{"compound": "otherwise saturated Cl/Si(001)-(2×1) surface", "system": "reaction Si3H8(g) → Si2H5* + SiH3* (dissociative adsorption) at the two atoms of one dimer (bare Si and bare Si), 2.36 nm² cell", "method": "r²SCAN+rVV10", "out-of-plane dipole moment change per cell from the starting surface to the transition state (outward positive) [e Å]": 0.43, "change in the cell's outward dipole (with the products adsorbed, from the surface before the step) [e Å]": 0.20}